Task: estimate the r2SCAN with spin-orbit coupling result for AgMg2AlTe4 (space group I-42m).
Answer: r²SCAN-calculated overall uniaxial share of spin polarisation at the valence band edge 50 %, CB-edge spin splitting Δc from r2SCAN 0.000 meV, linear spin-splitting coefficient at the conduction band minimum (r2SCAN) 0.02 eV Å, r2SCAN Rashba fraction of the CBM spin texture 0.00 % and ΔE_valley (VBM, r2SCAN) 0.000 meV